hexagonal ScNi₃Os₃P₄(202̄1) surface (space group P6̄, No. 174) by PET-MAD (on structures that it relaxed, not DFT) -> energy barrier for dissociating gaseous CO on the surface from a machine learning force field (MLFF), with structures optimised by the same model 0.00 eV, CO dissociation barrier from the adsorbed state, with energies and relaxed structures from a machine-learned interatomic potential 2.79 eV